With a search for surface states (r2SCAN), we obtain for CaP in P-62m a calculated in-gap extent of unoccupied surface states below the bulk CBM of 0.00 eV, a calculated extent of occupied surface states into the band gap of 0.04 eV and a calculated part of the energy gap Eg taken up by surface states of 0.04 eV.
With a search for surface states (r2SCAN), we obtain for rhombohedral AlCdAsSe in R3m, No. 160 a calculated in-gap extent of unoccupied surface states below the bulk CBM of 0.00 eV, a calculated extent of occupied surface states into the band gap of 0.00 eV and a calculated part of the energy gap Eg taken up by surface states of 0.00 eV.
Calculations on cubic indium germanate (In2Ge2O7) in Fd-3m, No. 227 with a search for surface states (r2SCAN) yield a calculated in-gap extent of unoccupied surface states below the bulk CBM of 0.00 eV, a calculated extent of occupied surface states into the band gap of 0.33 eV and a calculated part of the energy gap Eg taken up by surface states of 0.33 eV.
With a search for surface states (r2SCAN), we obtain for tetragonal InZn2PN4 in I-4, No. 82 (remark: may differ on a face or cut of like energy) a calculated in-gap extent of unoccupied surface states below the bulk CBM of 0.24 eV, a calculated extent of occupied surface states into the band gap of 0.74 eV and a calculated part of the energy gap Eg taken up by surface states of 0.98 eV.
Calculations on tetragonal BeHg3S4 in I-42m, No. 121 with a search for surface states (r2SCAN) (remark: may differ on a face or cut of like energy) yield a calculated in-gap extent of unoccupied surface states below the bulk CBM of 0.00 eV, a calculated extent of occupied surface states into the band gap of 0.00 eV and a calculated part of the energy gap Eg taken up by surface states of 0.00 eV.
Calculations on tetragonal InCu2BS4 in I-4, No. 82 with a search for surface states (r2SCAN) yield a calculated in-gap extent of unoccupied surface states below the bulk CBM of 0.01 eV, a calculated extent of occupied surface states into the band gap of 0.00 eV and a calculated part of the energy gap Eg taken up by surface states of 0.01 eV.
With a search for surface states (r2SCAN+rVV10), we obtain for tetragonal Cd4MgTe5 in I-4m2, No. 119 (remark: may differ on a face or cut of like energy) a calculated in-gap extent of unoccupied surface states below the bulk CBM of 0.00 eV, a calculated extent of occupied surface states into the band gap of 0.01 eV and a calculated part of the energy gap Eg taken up by surface states of 0.01 eV.
With a search for surface states (r2SCAN+rVV10), we obtain for triclinic Al4Cu3AgSe8 in P1, No. 1 (remark: may differ on a face or cut of like energy) a calculated in-gap extent of unoccupied surface states below the bulk CBM of 0.00 eV, a calculated extent of occupied surface states into the band gap of 0.00 eV and a calculated part of the energy gap Eg taken up by surface states of 0.00 eV.
With a search for surface states (r2SCAN), we obtain for clinopyroxene magnesium metagermanate (remark: may differ on a face or cut of like energy) a calculated in-gap extent of unoccupied surface states below the bulk CBM of 0.00 eV, a calculated extent of occupied surface states into the band gap of 0.12 eV and a calculated part of the energy gap Eg taken up by surface states of 0.12 eV.
With a search for surface states (r2SCAN+rVV10), we obtain for tetragonal barium trisulfide (BaS3) in P-42_1m, No. 113 (remark: may differ on a face or cut of like energy) a calculated in-gap extent of unoccupied surface states below the bulk CBM of 0.00 eV, a calculated extent of occupied surface states into the band gap of 0.10 eV and a calculated part of the energy gap Eg taken up by surface states of 0.10 eV.
With a search for surface states (r2SCAN), we obtain for Zr3N4 in Pnma (remark: may differ on a face or cut of like energy) a calculated in-gap extent of unoccupied surface states below the bulk CBM of 0.00 eV, a calculated extent of occupied surface states into the band gap of 0.00 eV and a calculated part of the energy gap Eg taken up by surface states of 0.00 eV.
With a search for surface states (r2SCAN), we obtain for Sr3Ga4O9 in P-1 a calculated in-gap extent of unoccupied surface states below the bulk CBM of 0.00 eV, a calculated extent of occupied surface states into the band gap of 0.28 eV and a calculated part of the energy gap Eg taken up by surface states of 0.28 eV.
With a search for surface states (r2SCAN+rVV10), we obtain for Pb5Te4Se in I4/mmm (remark: may differ on a face or cut of like energy) a calculated in-gap extent of unoccupied surface states below the bulk CBM of 0.00 eV, a calculated extent of occupied surface states into the band gap of 0.00 eV and a calculated part of the energy gap Eg taken up by surface states of 0.00 eV.
Calculations on monoclinic CdCu2GeSe2S2 in C2, No. 5 with a search for surface states (r2SCAN) yield a calculated in-gap extent of unoccupied surface states below the bulk CBM of 0.00 eV, a calculated extent of occupied surface states into the band gap of 0.00 eV and a calculated part of the energy gap Eg taken up by surface states of 0.00 eV.
Calculations on tetragonal In2AgAsTe2 in I-4m2, No. 119 with a search for surface states (r2SCAN+rVV10) (remark: a narrow gap among heavy atoms, without spin-orbit coupling) yield a calculated in-gap extent of unoccupied surface states below the bulk CBM of 0.00 eV, a calculated extent of occupied surface states into the band gap of 0.00 eV and a calculated part of the energy gap Eg taken up by surface states of 0.00 eV.
With a search for surface states (r2SCAN+rVV10), we obtain for tetragonal Ga2CuAsSe2 in I-4m2, No. 119 a calculated in-gap extent of unoccupied surface states below the bulk CBM of 0.00 eV, a calculated extent of occupied surface states into the band gap of 0.00 eV and a calculated part of the energy gap Eg taken up by surface states of 0.00 eV.
Calculations on PbPo in Fm-3m with a search for surface states (r2SCAN+rVV10) yield a calculated in-gap extent of unoccupied surface states below the bulk CBM of 0.00 eV, a calculated extent of occupied surface states into the band gap of 0.10 eV and a calculated part of the energy gap Eg taken up by surface states of 0.10 eV.
With a search for surface states (r2SCAN), we obtain for ZrCuSiAs-type ZnLaAsO a calculated in-gap extent of unoccupied surface states below the bulk CBM of 0.00 eV, a calculated extent of occupied surface states into the band gap of 0.19 eV and a calculated part of the energy gap Eg taken up by surface states of 0.19 eV.
Calculations on orthorhombic AlGa2N3 in Imm2, No. 44 with a search for surface states (r2SCAN) (remark: may differ on a face or cut of like energy) yield a calculated in-gap extent of unoccupied surface states below the bulk CBM of 0.16 eV, a calculated extent of occupied surface states into the band gap of 0.19 eV and a calculated part of the energy gap Eg taken up by surface states of 0.35 eV.
Calculations on CdP4 in P21/c with a search for surface states (r2SCAN+rVV10) yield a calculated in-gap extent of unoccupied surface states below the bulk CBM of 0.00 eV, a calculated extent of occupied surface states into the band gap of 0.00 eV and a calculated part of the energy gap Eg taken up by surface states of 0.00 eV.
With a search for surface states (r2SCAN), we obtain for CaIn2O4 in Fd-3m a calculated in-gap extent of unoccupied surface states below the bulk CBM of 0.04 eV, a calculated extent of occupied surface states into the band gap of 0.31 eV and a calculated part of the energy gap Eg taken up by surface states of 0.34 eV.
With a search for surface states (r2SCAN), we obtain for triclinic AlInCu2SeS3 in P1, No. 1 (remark: may differ on a face or cut of like energy) a calculated in-gap extent of unoccupied surface states below the bulk CBM of 0.00 eV, a calculated extent of occupied surface states into the band gap of 0.00 eV and a calculated part of the energy gap Eg taken up by surface states of 0.00 eV.
Calculations on Cu2ZnSiSe3S in Cm with a search for surface states (r2SCAN) yield a calculated in-gap extent of unoccupied surface states below the bulk CBM of 0.00 eV, a calculated extent of occupied surface states into the band gap of 0.00 eV and a calculated part of the energy gap Eg taken up by surface states of 0.00 eV.
With a search for surface states (r2SCAN+rVV10), we obtain for rhombohedral GaZnPS in R3m, No. 160 a calculated in-gap extent of unoccupied surface states below the bulk CBM of 0.20 eV, a calculated extent of occupied surface states into the band gap of 0.00 eV and a calculated part of the energy gap Eg taken up by surface states of 0.20 eV.
With a search for surface states (r2SCAN), we obtain for monoclinic strontium aluminate (SrAl2O4) in P2_1, No. 4 (remark: may differ on a face or cut of like energy) a calculated in-gap extent of unoccupied surface states below the bulk CBM of 0.10 eV, a calculated extent of occupied surface states into the band gap of 1.06 eV and a calculated part of the energy gap Eg taken up by surface states of 1.17 eV.
Calculations on monoclinic beryllium diphosphide (BeP2) in C2/c, No. 15 with a search for surface states (r2SCAN) (remark: may differ on a face or cut of like energy) yield a calculated in-gap extent of unoccupied surface states below the bulk CBM of 0.03 eV, a calculated extent of occupied surface states into the band gap of 0.00 eV and a calculated part of the energy gap Eg taken up by surface states of 0.03 eV.
With a search for surface states (r2SCAN+rVV10), we obtain for rhombohedral Pb2TeSe in R-3m, No. 166 a calculated in-gap extent of unoccupied surface states below the bulk CBM of 0.00 eV, a calculated extent of occupied surface states into the band gap of 0.00 eV and a calculated part of the energy gap Eg taken up by surface states of 0.00 eV.
With a search for surface states (r2SCAN), we obtain for monoclinic Sr3Si2As4 in C2/c, No. 15 a calculated in-gap extent of unoccupied surface states below the bulk CBM of 0.00 eV, a calculated extent of occupied surface states into the band gap of 0.00 eV and a calculated part of the energy gap Eg taken up by surface states of 0.00 eV.
With a search for surface states (r2SCAN), we obtain for gallium(III) arsenide (GaAs) a calculated in-gap extent of unoccupied surface states below the bulk CBM of 0.00 eV, a calculated extent of occupied surface states into the band gap of 0.00 eV and a calculated part of the energy gap Eg taken up by surface states of 0.00 eV.
With a search for surface states (r2SCAN), we obtain for wurtsalt ZrZnN2 (remark: a learned potential puts a cut that couldn't be used 0.15 J/m² lower) a calculated in-gap extent of unoccupied surface states below the bulk CBM of 0.15 eV, a calculated extent of occupied surface states into the band gap of 0.00 eV and a calculated part of the energy gap Eg taken up by surface states of 0.15 eV.
With a search for surface states (r2SCAN), we obtain for tetragonal Ga2ZnGeN4 in I-42m, No. 121 (remark: may differ on a face or cut of like energy) a calculated in-gap extent of unoccupied surface states below the bulk CBM of 0.06 eV, a calculated extent of occupied surface states into the band gap of 0.19 eV and a calculated part of the energy gap Eg taken up by surface states of 0.25 eV.
Calculations on CuAu-ordered GaInP2 with a search for surface states (r2SCAN) (remark: may differ on a face or cut of like energy) yield a calculated in-gap extent of unoccupied surface states below the bulk CBM of 0.22 eV, a calculated extent of occupied surface states into the band gap of 0.02 eV and a calculated part of the energy gap Eg taken up by surface states of 0.24 eV.